Crystal, Space group, Case, Method, Remark, Isotropic ⁷³Ge hyperfine coupling a [MHz], Axial ⁷³Ge hyperfine coupling b (A∥ = a + 2b) [MHz]
Ge (germanium), -, "magnesium substitutional, at the measured lattice, charge -1, spin 1/2, about Cs symmetry, nucleus: Ge with 4 Ge at 2.44 to 2.46 Å, 6.32 Å from the atom with the most spin, mean of 2 alike", r²SCAN on HSE06 geometries, not fully relaxed; probably depends on the cell's size; sensitive to the k-mesh; the isotropic part lacks core polarization, -1.78, -1.41
α-quartz GeO2, P3121, "Hf on Ge's site, charge +1, spin 1/2, about C1 symmetry, nucleus: Ge with 4 O at 1.73 to 1.76 Å, 3.59 Å from the atom with the most spin", r²SCAN on HSE06 geometries, the isotropic part lacks core polarization, 1.70, -0.06